Computed values

Within r2SCAN+D3(BJ)-ATM, TiRhAg2Al8 (P422) is found to have a volume of 17 Å³ per atom.
Within SOGGA, Ba₂Cu₂HfS₅ (C2/m) is found to have a volume of 21 Å³ per atom.